We ran HSE06@PBE on AlB3N4 [#215] and found that its calculated VBM–CBM gap is 5.0 eV. When Ta3Nb2C5 [C2/m] (+2.4% biaxial strain in the (010) plane) is calculated with PBEsol, the distance from tantalum to the furthest atom in its first coordination sphere is 2.278 Å and the relative change in the (010) interplanar spacing is -1.422 %. When Hf2TiO6 [P-3m1] is calculated with r2SCAN, the volume is 10 Å3/atom. When N2NbTa [#12] (under an applied pressure of 6 GPa) is calculated with rSCAN, the D(E) averaged from about 0.2 eV below to about 0.2 eV above EF is 0.299 states/eV per atom. We ran LDA on layered Li2MnO3 [#12] (+0.8% axial strain in the [010] direction) (remark: doubtful) and found that its hole effective mass (harmonic mean over directions) is 3.116 m0. We ran PBE on G-phase Fe16Si7Ta6 and found that its magnetic moment per atom is 0.0 μ_B/atom. When Ba3IrMn2O9 [#160] ((0001) plane strained biaxially by -3%) is calculated with PBEsol (remark: doubtful), the D(E) averaged from about 0.4 eV below to about 0.4 eV above EF is 0.304 states/eV per atom, the spin polarisation of the electronic states near the Fermi level is -40.00 % and the strain energy is 20.67 meV per atom. We ran LDA on hafnium ditelluride [#164] (remark: without LO-TO splitting) and found that its highest Γ-point phonon frequency is 186 cm⁻¹. When As2BiGa3 [#119] is calculated with PBE, the Voigt–Reuss–Hill shear modulus is 27.98 GPa, the VRH-averaged elastic modulus E is 70.62 GPa, the C11 is 89.09 GPa, the C12 is 25.28 GPa, the C13 is 34.83 GPa and the C33 is 77.05 GPa. We ran PET-OMat-S (machine-learned potential) on lithium iron nitride [#72] (+2.4% strain along the [010] axis, no transverse cell relaxation) and found that its strain energy is 3.422 meV per atom and its uniaxial stress σ (positive in tension) is 4.936 GPa. When AlInSb2 [#115] is calculated with revPBE+D3(BJ), the calculated VBM–CBM gap is 0.7 eV. We ran PET-OMat-S (machine-learned potential) on RuSi2 [#225] (at the lattice parameters of CoSi2) and found that its bulk elastic modulus is 359 GPa. When GeHfO8Si2 [#160] is calculated with MACE-MPA-0 (machine-learned potential), the volume is 21 Å3/atom. We ran PBE on Ag3Cu3Sn2 [#25] (remark: doubtful: it includes the strain energy of another functional's geometry) and found that its formation enthalpy is 0.1 eV/atom. We ran WC on HfO8Ti2Zr [#6] (+3% strain along the [010] axis, no transverse cell relaxation) and found that its electron effective mass m* is 1.35 m0. When Cd2MgSe4Zn [#156] is calculated with SevenNet-0+D3(BJ) (machine-learned potential), the bulk elastic modulus is 50 GPa.